Computed values

According to r2SCAN+rVV10, ZrTe3 (P2_1/m) (T = 600 K) (remark: metallic, and in good metals electrons carry most of the heat; by PBEsol + spin-orbit coupling, their part is 18 W/(m K) at 300 K; the lattice part leaves out scattering by electrons, so may be too high) has a lattice thermal conductivity κL in the a direction of 2.2 W/mK, a lattice contribution to the b-axis thermal conductivity of 3.2 W/mK and a phonon thermal conductivity parallel to c of 0.48 W/mK.